Calculated properties

* HgZnS₂ (P3m1, trigonal), neutral S self-interstitial, supercell size: 36 atoms, reference: pure elements: LDA (remark: doubtful: it includes the strain energy of another functional's geometry) formation energy E_f 0.90 eV